Calculations on SiCl4 adsorbed on the silicon-terminated (112) face of tetragonal MoSi2 already carrying 16.9 silicon adatoms per square nanometer (supercell area of 1.24 nm²) with rev-vdW-DF2 (remark: the surface itself rearranges; the layer rearranges into a lower form than its reference; the layer has a lower arrangement that the search missed) yield a longest Cl-Si bond length in the adsorbate of 2.04 Å.

Calculations on SiHCl3 adsorbed on Ru/Si-terminated CsCl-type RuSi(110) precovered with 12.3 O per nm² (0.97 nm² cell) with rev-vdW-DF2 (remark: the surface itself rearranges; the layer rearranges into a lower form than its reference; the layer has a lower arrangement that the search missed; the search may have missed a lower arrangement of the layer; may include a further rebuilding of the surface) yield a longest Cl-Si bond length in the adsorbate of 2.06 Å and a Si-H bond length of the adsorbed species of 1.47 Å.

With rev-vdW-DF2, we obtain for SiCl4/Mo3Si(110) (Si termination, PF3 precoverage 3.7 nm⁻²) (supercell area of 1.35 nm²) a longest Cl-Si bond length in the adsorbate of 2.04 Å.

With rev-vdW-DF2, we obtain for SiCl4 on Si-terminated C54 TiSi2(111) with 8.8 preadsorbed Br atoms per nm² (supercell area of 1.36 nm²) (remark: the surface itself rearranges; the layer has a lower arrangement that the search missed; may include a further rebuilding of the surface; the layer is metastable) a longest Cl-Si bond length in the adsorbate of 2.04 Å.